First-principles data

We ran r²SCAN on Al3B5 (R-3m, no. 166) and found that its rigidity modulus is 113 GPa and its Young's modulus is 281 GPa. When CrZr6I12 (R-3, no. 148) is calculated with r²SCAN, the rigidity modulus is 11 GPa and the Young's modulus is 26 GPa. We ran r²SCAN on GdAu3O6 (R-3) and found that its rigidity modulus is 52 GPa and its Young's modulus is 141 GPa. We ran r²SCAN+rVV10 on MgZn2P2 (P-3m1, no. 164) and found that its rigidity modulus is 45 GPa and its Young's modulus is 115 GPa.